- a-InGaZnO₄ (cooling rate 270 K/ps), Ga atom (bonded to 4 O at 1.81 to 1.89 Å), defect-free, melt-quenched sample 5: HSE06 on r2SCAN geometries (remark: such values missed their lab check; a learned potential made the glass) nuclear quadrupole coupling constant C_Q of ⁷¹Ga -21.4 MHz
- In-Ga-O in the amorphous phase (In:Ga at. ratio 1:5), Ga atom (bonded to 4 O; 2.63 Å from the defect) at an O vacancy holding two H (charge +2; as one H on metal and a hydroxyl; the missing O was bonded to 3 Ga; nearest metals Ga at 2.0 Å, Ga at 2.2 Å, Ga at 2.6 Å, Ga at 3.2 Å and Ga at 3.4 Å): HSE06 on r2SCAN geometries (remark: such values missed their lab check; a learned potential made the glass) nuclear quadrupole coupling constant C_Q of ⁷¹Ga 14.9 MHz
- amorphous oxide with a metal composition of In:Ga:Zn = 2:2:1, Ga atom (bonded to 4 O at 1.80 to 1.98 Å), defect-free, melt-quenched sample 3: HSE06 on r2SCAN geometries (remark: such values missed their lab check; a learned potential made the glass) nuclear quadrupole coupling constant C_Q of ⁷¹Ga 29.4 MHz
- Ga₂O₃ in the amorphous phase, Ga atom (with a share of the trapped electrons; neighbours O at 1.88, 1.94 and 1.95 Å; nearest metal Ga at 2.43 Å; 3.97 Å from the defect) at interstitial H (charge -1; as a hydroxyl; nearest metals Ga at 2.4 Å, Ga at 2.4 Å, Ga at 2.5 Å, Ga at 2.8 Å and Ga at 3.2 Å): HSE06 on r2SCAN geometries (remark: such values missed their lab check; a learned potential made the glass; metals trap two of the electrons, and in HSE06 such forms are almost never as stable as charge +1; includes a lasting rearrangement of the glass) nuclear quadrupole coupling constant C_Q of ⁷¹Ga -27.9 MHz, ηQ 0.53
- amorphous oxide with a metal composition of In:Ga:Zn = 3:1:2, Ga atom (bonded to 4 O at 1.82 to 1.87 Å) (the higher in coupling of 2 such), defect-free, melt-quenched sample 1: LAK on r2SCAN geometries (remark: such values missed their lab check; a learned potential made the glass) nuclear quadrupole coupling constant C_Q of ⁷¹Ga 15.7 MHz
- amorphous oxide with a metal composition of In:Ga:Zn = 1:2:1, Ga atom (bonded to 5 O; 3.94 Å from the defect) at interstitial H (charge -1; as H on metal; nearest metals Zn at 1.7 Å, In at 2.0 Å, In at 2.6 Å, Zn at 3.0 Å and Ga at 3.1 Å): HSE06 on r2SCAN geometries (remark: such values missed their lab check; a learned potential made the glass; usually not the lowest form at this charge) nuclear quadrupole coupling constant C_Q of ⁷¹Ga -25.5 MHz